cubic metallic rhodium (Rh) in Fm-3m, no. 225, Pt randomly substituted for Rh, concentration of 5.8 per 100 host sites by r²SCAN on PBEsol geometries → density of states at the Fermi level 1.2 states/(eV atom)
Ru2Al3 in I4/mmm, Sb migration by the vacancy mechanism, starting from Sb on Ru's site and a vacancy of Ru, whose lowest pair has Sb moved to Al's site, rich limits set by the pure elements or spontaneous vacancies, ignoring other compounds by r2SCAN (remark: this method missed its lab check; an upper bound; diffusion in real samples may be far faster) → Ea for diffusion, equilibrium cv, Ru-rich 5.66 eV, Ea for diffusion, equilibrium cv, Al-rich 3.74 eV